Task: estimate the ωB97X-D3(BJ) result for gaseous TaCl4(dmp)⁺ (doublet, cation of: tetrachloro(3-dimethylaminopropyl)tantalum) (remark: the ion is at best metastable).
Answer: highest Hirshfeld spin population on one Cl atom 0.04 and Hirshfeld spin population on the 3-dimethylaminopropyl ligand 0.75

Q: What does optB88-vdW//r2SCAN+rVV10 give for the reaction [C2H3O2]* + Ru(tmm)(CO)3 → [C2H3O2]Ru(tmm)(CO)2* + CO (Ru(tmm)(CO)3 = tricarbonyl(trimethylenemethane)ruthenium) at a full inhibitor layer of acetic acid (bound by AcOH + OH* → C2H3O2* + H2O; 3.4 per nm²), less one molecule per cell, on amorphous SiO2 with 4.1 OH per nm² (1.45 nm² cell) (remark: not checked against measurements; one patch of a glass that a learned potential made; the slab has a lower form)?
A: The reaction energy (from the separated reactants to the adsorbed products) is 0.55 eV and the reaction energy (from the separated reactants to the separated products) is 0.80 eV.

Q: What does LAK on r2SCAN geometries give for an O atom (bonded to 1 In, 1 Ga and 1 Zn; 3.27 Å from the defect) at an O vacancy (charge +2; the missing O was bonded to 2 Ga and 1 Zn; nearest metals Zn at 2.1 Å, Ga at 2.3 Å, Ga at 2.8 Å, Zn at 3.1 Å and In at 3.1 Å) in amorphous In-Ga-Zn oxide (In:Ga:Zn = 2:1:2) (remark: such values missed their lab check; a learned potential made the glass)?
A: The quadrupole coupling C_Q of ¹⁷O is 3.67 MHz.

Q: What does r2SCAN+rVV10 give for an O atom (in CH4O2S, which has no bond to the surface; bonded to S) of reacted MeSO3H (split into CH4O2S (with no bond to the surface) and O (on Si)) on Si(100)-(2×1), with one OH and one H on each dimer, and every OH on the same side of the row (coverage 0.85 per nm²) (remark: other products may be lower)?
A: The bond length O-S is 1.47 Å and the height above the adsorbate-free surface's top heavy atom is 1.3 Å.

Task: estimate the DFT-HSE06 result for tetragonal (P42/nmc) Hf0.5Zr0.5O2 with Si on 18.8% of the cation sites (stress-free, one quasi-random Hf13Zr13Si6O64 cell) (remark: not checked against measurements; the tetragonal cell is distorted, and is tetragonal only on average).
Answer: shortest edge of the pseudocubic cell 4.976 Å, middle edge of the pseudocubic cell 5.020 Å and longest edge of the pseudocubic cell 5.262 Å

Q: What does HSE06 on r2SCAN+rVV10 geometries give for gadolinium-doped Hf0.5Zr0.5O2 in the polar Pca2_1 phase, Gd on 6.25% of cation sites with compensating V_O on 1.56% of O sites ((111) film, in-plane biaxial strain -2%, a single quasi-random Hf15Zr15Gd2O63 configuration, best (lowest) unconstrained path found for reversing P in 32 f.u.) (remark: 4f levels left out)?
A: The computed band gap (at the transition state) is 4.76 eV.

Q: What does LAK on r2SCAN geometries give for an O atom (bonded to 3 Ga at 1.87 to 1.90 Å) in a-InGaZnO4 (low density, 4.75 g/cc) (pristine, quenched model 6) (remark: such values missed their lab check; a learned potential made the glass)?
A: The quadrupole coupling C_Q of ¹⁷O is 5.34 MHz.

Q: What does ωB97M-V//ωB97X-D3(BJ) give for the gas-phase dissociative ionization e⁻ + GaMe(NH2)2 → GaMe(NH2)⁺ + NH2 + 2 e⁻ (remark: not checked against measurements)?
A: The thermochemical threshold energy at 0 K is 10.11 eV.

Task: estimate the PBE0-D3(BJ) on r2SCAN+rVV10 geometries result for the reaction Si-N + NH3 → Si-NH2 + H-N of one molecule with one Si-N bond in Si-rich a-SiN:H with 13 at.% H (Si52N56H16 model) (at the bond with the lowest TS energy found) (remark: barely checked against measurements; the glass is a bond-switching model; probably about 0.2 eV too low, to judge by coupled cluster on molecules).
Answer: activation barrier (from the molecule's lowest state beside the bond) 0.94 eV

Task: estimate the DFT-PBEsol result for TiO2 (rutile) (film orientation: (101), biaxial strain: -3%, SG: P21/c) (remark: not checked against measurements).
Answer: lowest zone-center optical phonon (24-atom cell, no LO-TO splitting) 49 cm-1 and highest zone-center optical phonon (24-atom cell, no LO-TO splitting) 842 cm-1

Task: estimate the ωB97X-D3(BJ) result for gaseous Rh(EtCp)2⁺ (singlet, cation of: bis(ethylcyclopentadienyl)rhodium).
Answer: shortest Rh-C distance (center to ligand) 2.162 Å, longest Rh-C distance (center to ligand) 2.181 Å and EtCp-Rh-EtCp angle 179 degrees

Q: What does binary-encounter-Bethe (BEB) theory on Hartree-Fock orbitals with an ωB97M-V threshold give for gaseous Ge(allyl)Me3 (name: (allyl)trimethylgermane) (remark: not checked against measurements)?
A: The total electron-impact ionization cross section at 10 eV is 0.257 Å², the total electron-impact ionization cross section at 12 eV is 0.855 Å², the total electron-impact ionization cross section at 15 eV is 2.53 Å², the total electron-impact ionization cross section at 20 eV is 7.00 Å², the total electron-impact ionization cross section at 30 eV is 13.5 Å² and the total electron-impact ionization cross section at 50 eV is 18.6 Å².

Task: estimate the r2SCAN with HSE06 band edges + a polaron self-interaction correction result for Cd_Al in zinc-blende AlAs (remark: may be too deep; this method missed its lab check).
Answer: transition level above valence band (0/-1) 0.52 eV and transition level below conduction band (0/-1) 1.57 eV

Q: What does DFT-r2SCAN give for off-center O on Ti's site in Ti5Si3 in P63/mcm (the 4d Ti site)?
A: The relaxation volume (192-site supercell) is -1.1 Å³, the distance from the defect atom to the nearest Si atom is 1.72 Å and the displacement of the O defect atom from the center of its site is 1.39 Å.

Task: estimate the DFT-r2SCAN result for H_i in alpha-Al2O3 (total magnetic moment 0 μB for q = +1 and 1 μB for q = 0) (remark: one charge is never the lowest (negative U); one vibration describes it poorly; such values missed their lab check).
Answer: Huang Rhys factor (charge +1, from the geometry of charge 0) 25, effective phonon energy (charge +1, along the +1/0 configuration coordinate) 160 meV and effective phonon energy (charge 0, along the +1/0 configuration coordinate) 73 meV

Q: What does scalar-relativistic MP2 give for a two-atom system of uncharged N and In in free space (lowest electronic state found, classical scattering, repulsive part of the potential, vs. center-of-mass energy) (remark: not checked against measurements)?
A: The momentum-transfer cross section (at 100 eV) is 2.78 Å², the momentum-transfer cross section (at 300 eV) is 1.63 Å², the momentum-transfer cross section (at 1000 eV) is 0.812 Å² and the momentum-transfer cross section (at 3000 eV) is 0.363 Å².

Task: estimate the r2SCAN+rVV10//rev-vdW-DF2 result for the reaction cyclo[C(CH3)(SiCl3)CHCHCHCH]* → cyclo[C(CH3)(SiCl2)CHCHCHCH]* + Cl* on Si-terminated PtSi(011) (axes b < a < c) (remark: not checked against measurements).
Answer: reaction energy (each species adsorbed separately) -1.49 eV

Task: estimate the DFT-r2SCAN result for an O atom (bonded to 3 In and 1 Zn; 3.92 Å from the defect) at an O vacancy holding one H (charge +1; as H on metal; the missing O was bonded to 1 In and 3 Zn; nearest metals Zn at 1.9 Å, Zn at 2.0 Å, Zn at 2.2 Å, In at 2.4 Å and Zn at 3.0 Å) in amorphous InZnO_x (In/Zn = 1/1) (remark: such values missed their lab check; a learned potential made the glass).
Answer: quadrupole coupling C_Q of ¹⁷O 2.14 MHz and field-gradient asymmetry η 0.74

Q: What does DFT-r2SCAN give for the 45° (-3 0 -1)/(5 -3 4) asymmetric grain boundary in C11b WSi2?
A: The excess volume per area is 0.37 Å, the shortest Si-Si distance is 2.28 Å, the shortest Si-W distance is 2.35 Å and the shortest W-W distance is 3.01 Å.

Q: What does CCSD(T)//ωB97X-D3(BJ) give for the gas-phase dissociative electron attachment e⁻ + SnClBr → SnBr + Cl⁻ (remark: not checked against measurements)?
A: The thermochemical threshold energy at 0 K is 0.33 eV.

Task: estimate the r2SCAN+rVV10 result for the reaction MoCl5 → MoCl4* + Cl* on amorphous HfO2 film surface with an areal OH density of 6.7/nm² (cell footprint 1.19 nm²) (remark: this method missed its lab check on barriers; one patch of a glass that a learned potential made; other bonds change too).
Answer: transition-state energy (relative to the separated reactants) -2.58 eV

Task: estimate the optB88-vdW//rev-vdW-DF2 result for the reaction AlH(CH3)Br* → AlH(CH3)* + Br* on Al-terminated γ-TiAl(110) (remark: the same calculation in rev-vdW-DF2 missed its lab check).
Answer: activation barrier from the adsorbed reactant 0.15 eV and energy of the transition state relative to the gas-phase reactant -1.66 eV

Q: What does DFT-r2SCAN give for N on C's site next to P on C's site in 4H-SiC in P63mc (4H polytype, charge 0, on the C site with 4 Si at 1.89 Å and the C site with 4 Si at 1.88 to 1.90 Å, atom: Si with 2 C at 1.87 to 1.88 Å, 1 N at 1.93 Å, 1 P at 2.29 Å and 3 Si at 2.47 to 2.65 Å, 1.9 Å from the defect)?
A: The Bader charge of Si (ground state) is 1.98 e and the change in the Bader charge of Si (from the perfect crystal) is -0.76 e.

Task: estimate the r2SCAN+rVV10 result for Lu- and Nb-codoped o-Hf0.5Zr0.5O2 (Pca2₁), Lu at 12.5% and Nb at 12.5% of the cation sublattice (stress-free, Hf12Zr12Lu4Nb4O64 SQS supercell, one configuration).
Answer: mean Bader charge of Lu 2.22 e, mean Bader charge of Hf 2.73 e, mean Bader charge of Zr 2.69 e, mean Bader charge of Nb 2.88 e and mean Bader charge of O -1.33 e

Q: What does LAK on r2SCAN geometries give for an O atom (bonded to 3 In and 1 Zn; 3.33 Å from the defect) at interstitial H (charge -1; as a hydroxyl; nearest metals Ga at 2.4 Å, Zn at 2.6 Å, Zn at 2.8 Å, In at 2.9 Å and Ga at 3.0 Å) in amorphous In-Ga-Zn oxide (In:Ga:Zn = 4:2:3) (remark: such values missed their lab check; a learned potential made the glass; metals trap two of the electrons, and in HSE06 such forms are almost never as stable as charge +1)?
A: The quadrupole coupling C_Q of ¹⁷O is -1.89 MHz.

Task: estimate the PBEsol + Boltzmann transport with a constant mean free path result for InLaNi in P-62m, #189 (geometry optimized at the r²SCAN level) (remark: the same calculation in r2SCAN missed its lab check; so anisotropic that a polycrystal's value can lie far from the mean).
Answer: apparent carrier density from the size of the mean Hall coefficient at 295 K 2.26 ×10²² cm⁻³ and Hall mobility at 295 K per nm of mean free path 1.66 cm²/(V s)

Task: estimate the RPBE + dilute-defect thermodynamics result for AuAl2 in Fm-3m (0.2 at.% excess Au) (remark: the same calculation in r2SCAN missed its lab check on diffusion in compounds).
Answer: effective activation energy at 300 °C of diffusion by the Al vacancy, formation plus migration 1.73 eV, effective activation energy at 300 °C of diffusion by the Au vacancy, formation plus migration 4.10 eV, effective activation energy at 300 °C of diffusion by the Al antisite-vacancy pair, formation plus migration 6.05 eV, effective activation energy at 300 °C of diffusion by the Au antisite-vacancy pair, formation plus migration 1.54 eV, effective activation energy at 300 °C of diffusion by the Al interstitial, formation plus migration 2.72 eV and effective activation energy at 300 °C of diffusion by the Au interstitial, formation plus migration 1.66 eV

Task: estimate the DFT-PBEsol result for a single Au adatom on Ru(0001), with a full layer of H in fcc hollows (unreacted with the surface) (remark: the same calculation in r2SCAN+rVV10 missed its lab check; rests on an intact structure that is metastable against reacting with the surface).
Answer: binding energy against the free atom (positive if bound) 2.27 eV

Task: estimate the B2GP-PLYP-D3(BJ)//ωB97X-D3(BJ) result for the gas-phase ion-pair formation e⁻ + PdCp(allyl) → PdCp⁺ + allyl⁻ + e⁻ (remark: not checked against measurements).
Answer: thermochemical threshold energy at 0 K 9.64 eV

Q: What does PBE0-D3(BJ)//ωB97X-D3(BJ) give for Hf(OH)2⁻ formation by electron attachment to gas-phase HfO(OH)2 with loss of a neutral oxygen atom (remark: not checked against measurements)?
A: The thermochemical threshold energy at 0 K is 6.65 eV.

Task: estimate the optB88-vdW//rev-vdW-DF2 result for an adlayer of Me-amd on Ni/Si-terminated NiSi(010) (axes b < a < c) (1.73 nm² cell, Me-amd: N,N'-dimethylacetamidinate) (remark: not checked against measurements; a forced packing, past saturation).
Answer: mean formation energy per adsorbate (4.0 per nm², against CH4(g), NH3(g) and H2(g)) 3.16 eV

Task: estimate the r2SCAN+rVV10 result for Ta on W's site beside O on Se's site in free-standing monolayer 2H-WSe2 (remark: such values missed their lab check).
Answer: transition level above valence band (0/-1) 0.49 eV, transition level below conduction band (0/-1) 1.21 eV and transition level relative to the vacuum level (0/-1) -4.85 eV